Computed values

| formula | space group | case | theory | remark | surface energy γ [J/m^2] |
|---|---|---|---|---|---|
| AlGaNAs(1 1 0) surface | Pmn2₁ | thickness t = 12.6 Å | r2SCAN meta-GGA | doubtful: it includes the strain energy of another functional's geometry | 0.8 |
| Pt₅Ti(1 0 0) surface | Cmmm | thickness t = 3.9 Å | PET-MAD-S 1.6 (machine-learned potential) | - | 2.3 |
| orthorhombic yttrium indium oxide(0 0 1) surface | - | thickness t = 10.9 Å | SG4 | doubtful: it includes the strain energy of another functional's geometry | 1.3 |
| GaYGe(112̄0) surface | P3m1 | thickness t = 4.1 Å | HSE06 hybrid DFT | doubtful: it includes the strain energy of another functional's geometry | 1.0 |
| SrZn | Pnma | (001) surface, 12.4 Å film | PET-MAD-S 1.6 (machine-learned potential) | - | 0.6 |
| CdMgSeTe(112̄0) surface | R3m | thickness t = 4.4 Å | r2SCAN meta-GGA | - | 0.3 |
| NbRh3 | Pm-3m | (111) surface, 11.1 Å film | SevenNet-l3i5 (machine-learned potential) | - | 1.7 |
| Y2Pd2Al | P4/mbm | (101) surface, 11.7 Å film | HSE06 hybrid DFT | doubtful: it includes the strain energy of another functional's geometry | 1.2 |
| Ti₃AsSe₃(0001) surface | P6₃/m | thickness t = 8.8 Å | r2SCAN meta-GGA | - | 1.0 |
| MgSbSe2I | C2/m | (010) surface, 8.1 Å film | DFT (PBEsol) | - | 0.4 |
| Au₆La₅Ca(1 0 0) surface | Immm | thickness t = 7.9 Å | r2SCAN meta-GGA | - | 0.8 |
| TaTi₅N₆(0 1 0) surface | C2/m | thickness t = 9.0 Å | vdW-DF-cx | doubtful: it includes the strain energy of another functional's geometry | 3.1 |
| Au8Zn2Sn | C2/m | (100) surface, 14.1 Å film | r2SCAN meta-GGA | - | 0.9 |
| Zn₂Ir₂B(1 0 0) surface | P4/mbm | thickness t = 8.5 Å | DFT (PBEsol) | - | 2.6 |
| LiZnPO₄ (lithium zinc phosphate) | I4̄ | (1 0 0) surface, thickness t = 11.8 Å | optB88-vdW | doubtful: it includes the strain energy of another functional's geometry | 0.9 |
| Co₂NiSe₄(0 1 0) surface | C2/m | thickness t = 3.5 Å | DFT (PBEsol) | - | 0.5 |